## dimerized Ge(100)-(2×1) with one terminal Ge-H bond per dimer atom, etch step (*Ge)2(*GeH)Ge• + SF4(g) → (*Ge)2(*GeH)GeF + SF3(g) (the dangling bond taking F from SF4), A<sub>cell</sub> = 1.28 nm²
RPBE//r²SCAN+rVV10 results
remark: r2SCAN+rVV10 missed its lab check on barriers; semilocal DFT tends to lower or remove radicals' barriers
ΔE‡ relative to the adsorbed reactants: 0.51 eV
E(TS) − E(separated reactants): 0.57 eV
reverse barrier from the adsorbed products: 0.93 eV
effective activation energy E<sub>a</sub>,eff (largest rise from any state to any subsequent state, desorption included): 0.57 eV

## As(Ga)3 dangling-bond defect near the GaAs(110)/HfO<sub>2</sub> interface, 1.2 Å into the GaAs from interface 2, the lower (110) face of GaAs against HfO2, total charge 0, reaction: As-H → bare As + H in a nearby bond
HSE06 + transition-state theory with a kT/h prefactor results
remark: one path at one site in one model; the bonds that change differ from those named; not checked against measurements
log10 k<sub>f</sub> (k<sub>f</sub> in s⁻¹, ZPE-corrected) at 125 °C: -4.0
log10 k<sub>f</sub> (k<sub>f</sub> in s⁻¹, ZPE-corrected) at 400 °C: 3.2
zero-point-corrected log10 of the reverse reaction rate in s⁻¹ at 125 °C: -4.1
zero-point-corrected log10 of the reverse reaction rate in s⁻¹ at 400 °C: 3.1

## bilayer CdI<sub>2</sub> with parallel AbC AbC stacking, anion positions in capital letters, lowest atomic plane first
optB86b-vdW results
remark: not checked against measurements
valence band maximum with respect to the top-surface vacuum level: -6.357 eV
CBM energy referenced to the top-surface vacuum level: -4.086 eV

## a single O adatom on bare NiAl(110)
r²SCAN+rVV10 results
remark: not checked against measurements
adatom adsorption energy E<sub>ads</sub> (gas-phase atom as zero, negative if bound): -6.116 eV

## gas-phase oxidative addition IrCp + HI → IrHCpI
ωB97X-D3(BJ) results
I···H separation in the product after cleavage of this bond: 2.92 Å
residual I···H Mayer bond order in the product after cleavage of that bond: 0.02
d(Ir–I) of the new bond in the product: 2.54 Å
Ir–I Mayer bond order in the product (new bond): 1.00
d(Ir–H) of the new bond in the product: 1.60 Å
Ir–H Mayer bond order in the product (new bond): 0.93

## rutile SnO<sub>2</sub> in #136, O-site vacancy neighboring a Zn atom occupying a Sn lattice site, charge +1, spin 1/2, about Cs symmetry, nucleus: Sn with 6 O at 1.99 to 2.17 Å, 2.17 Å from the atom with the most spin
HSE06 results
integrated spin magnetization in the atom's Voronoi volume: -0.006 electrons
net s-electron spin within the atom's projector augmented-wave sphere: -0.003 electrons
integrated p spin density inside the atomic PAW sphere: -0.007 electrons
integrated d spin density inside the atomic PAW sphere: -0.003 electrons
N<sub>f</sub>↑ − N<sub>f</sub>↓ in the atom's PAW sphere: 0.001 electrons

## gas-phase reaction Zn(C2H5)2 → Zn(C2H5) + C2H5
a collision-limit estimate on r²SCAN-D4//PBE0-D3(BJ) with Lindemann falloff results
remark: not checked against measurements
log k upper limit (base 10, k in s⁻¹) at 300 °C and 100 Pa N<sub>2</sub>: -3.4

## monoclinic HfO<sub>2</sub> in #14, As atom occupying an O lattice site, Wyckoff position 4e, coordinated by 3 Hf and 1 O at an average distance of 2.19 Å
r2SCAN results
nearest-neighbour As–O distance, charge state +7: 1.77 Å
displacement of As from the lattice site in charge state +7: 2.58 Å

## otherwise bare InP(111)A-(2 × 2) surface, reaction C2H5* + H* → C2H6(g) (recombinative desorption) at two bonded surface atoms (In-C2H5 and P-H), in-plane supercell area 1.80 nm²
r²SCAN+rVV10 results
remark: this method missed its lab check on barriers; a higher saddle may lie on the way
forward reaction barrier, E<sub>a</sub>,fwd: 1.61 eV
reverse barrier from the adsorbed products: 2.15 eV

## pristine InAs(110), surface In atom (bonded to 3 As, and to F of the adsorbate; 0.4 Å below the adsorbate-free surface's top heavy atom) beside the adsorbed product of the step WF6 → WF5* + F*, areal coverage of 0.64 per square nanometer
r²SCAN ΔSCF on r²SCAN+rVV10 geometries results
remark: its lab check passed, but had no case like this; the product may have lower forms
In 3d5/2 CLS relative to the substrate component: -0.07 eV
In 3d5/2 initial-state shift vs. the substrate line: -0.43 eV
final-state (screening) contribution to the In 3d5/2 binding energy shift from the substrate line: 0.36 eV

## Al(CH<sub>3</sub>)I<sub>2</sub>* → Al(CH<sub>3</sub>)I* + I*, Al/Cu-terminated θ-CuAl<sub>2</sub>(101)
r²SCAN+rVV10//rev-vdW-DF2 results
remark: the same calculation in rev-vdW-DF2 missed its lab check; the saddle has no imaginary mode on a rigid slab; the saddle is mainly another motion than the bond's breaking
activation energy from the adsorbed reactant: 0.00 eV
TS energy vs. gas-phase reactant: -1.87 eV

## clean C54-TiSi<sub>2</sub>(001) slab, surface Si atom (bonded to 2 Si and 4 Ti, and to Si of the adsorbate; 0.1 Å above the adsorbate-free surface's top heavy atom) beside reacted SiMe2Cl2 (split into C2H6ClSi (on Si and Ti) and Cl (on Ti)), areal coverage of 0.64 per square nanometer
r²SCAN+rVV10 results
remark: the thin slab distorts; the surface is metastable, as it has a lower form; other products may be lower
shortest Si–Si bond: 2.54 Å
longest Si–Si bond length: 2.61 Å
distance from Si to its nearest bonded Ti neighbour: 2.65 Å
longest Si-Ti bond distance: 2.91 Å
d(Si–Si) to the adsorbate: 2.33 Å

## Ga replacing Si near the interface of SiO<sub>2</sub> on the polar GaN surfaces, a-SiO<sub>2</sub>/GaN(000-1) N-face, interface 2, 2.0 Å into the a-SiO<sub>2</sub>, site bonded to 1 N and 3 O
HSE06 results
remark: one site in one model; shallow levels aren't counted
charge state with minimum formation energy at the GaN VBM: 1 e
equilibrium charge state with E<sub>F</sub> at the conduction band edge of GaN: -1 e

## zircon-type HfSiO<sub>4</sub>, La atom occupying a Hf lattice site neighboring an Al atom occupying a Si lattice site, charge -1, spin 1/2, about C1 symmetry, nucleus: Hf with 8 O at 2.05 to 2.30 Å, 2.05 Å from the atom with the most spin
r²SCAN on HSE06 geometries results
integrated spin magnetization in the atom's Voronoi volume: -0.012 electrons

## amorphous In-Ga-O with In:Ga = 1:5, O atom (bonded to 2 In and 1 Ga; 3.97 Å from the defect) at an O vacancy holding two H (charge 0; as two H on metals; the missing O was bonded to 3 Ga; nearest metals Ga at 2.0 Å, Ga at 2.1 Å, Ga at 2.5 Å, Ga at 3.4 Å and In at 3.5 Å)
r2SCAN results
remark: such values missed their lab check; a learned potential made the glass
¹⁷O quadrupolar coupling constant C_Q: 4.37 MHz
EFG asymmetry parameter η: 0.47

## a shorted capacitor of polar (Pca21) HfO2 (111) between Ru(0001) electrodes, 6 cation planes thick, hcp Ru strained to fit the film, abrupt single-domain model, polarization counted from cubic fluorite, with 1/2 O removed and 1/2 N added for each outermost cation at its top interface, polarized away from the top interface
LDA on r²SCAN+rVV10 geometries results
remark: not checked against measurements
ΔΦ<sub>Bn</sub> (top interface, vs. stoichiometric interface): -0.07 eV